Computed values

Crystal, Space group, Case, Method, Remark, Carbon-13 contact hyperfine coupling [MHz], Dipolar ¹³C hyperfine coupling constant T (A∥ = a_iso + 2T) [MHz]
cubic C, Fd-3m, "B–O defect pair (B_C–O_C), charge 0, spin 1/2, about Cs symmetry, nucleus: C with 4 C at 1.48 to 1.54 Å, 1.48 Å from the atom with the most spin, mean of 2 alike", r²SCAN on HSE06 geometries, in a test radical the isotropic part was over 25% off the all-electron value, -28.9, 1.08